First-principles data

Calculations on bromine on the oxygen site (next to 1 Cu) in CuSr₂O₃ (space group Immm) (substitution level 1/15) with MACE-MPA-0 (machine-learned potential) yield a substitution energy E_sub of 2.54 eV. Calculations on rhenium on the molybdenum site in Co₄Ir₂MoTa (space group Amm2) (substitution level 1/4) with r2SCAN meta-GGA yield a substitution energy E_sub of 0.26 eV. With MS-B86bl, we obtain for cadmium on the germanium site in chalcopyrite-type ZnGeP₂ (substitution level 1/8) (remark: doubtful: it includes the strain energy of another functional's geometry) a substitution energy E_sub of 1.83 eV. With r2SCAN meta-GGA, we obtain for lead on the aluminum site (site 2 of 2) in ordered AlP₀.₅Sb₀.₅ (space group Pmc2₁) (substitution level 1/16) a substitution energy E_sub of 1.65 eV. With SevenNet-0 (machine-learned potential), we obtain for Sc substituting for Ca (site 1 of 3) in breyite (CaSiO3) (space group P-1) (1 in 6) a substitution energy E_sub of 0.30 eV. Calculations on iodine on the bromine site (site 2 of 2) in Te₂Br (space group Pnma) (substitution level 1/16) with PET-MAD-S 1.6+D3(BJ) (machine-learned potential) yield a substitution energy E_sub of 0.25 eV. Calculations on Sn substituting for Ge in Sr2AlGeAs (space group P-1) (1 in 6) with HSE06 hybrid DFT yield a substitution energy E_sub of -0.15 eV. Calculations on germanium on the arsenic site in TiBaAs₂O₈ (space group C2/m) (substitution level 1/8) with r2SCAN meta-GGA (remark: doubtful: two programs disagree under PBEsol) yield a substitution energy E_sub of 1.24 eV. Calculations on gold on the zinc site (next to 4 Ca and 4 Sr) in ordered Sr₀.₅Ca₁.₅Zn (space group P4mm) (substitution level 1/8) with PET-OMat-S (machine-learned potential) yield a substitution energy E_sub of -1.18 eV. With GGA-PBEsol, we obtain for yttrium on the zirconium site in GaNiZr (space group P6̄2m) (substitution level 1/9) a substitution energy E_sub of 0.20 eV. Calculations on Pt substituting for Co (14-fold site) in Co5Al6 (space group C2/m) (1 in 15) with GGA-PBEsol yield a substitution energy E_sub of -0.64 eV. Calculations on iron on the vanadium site in L10 RhV (substitution level 1/16) with r2SCAN meta-GGA (remark: doubtful: it includes the strain energy of another functional's geometry) yield a substitution energy E_sub of 0.56 eV.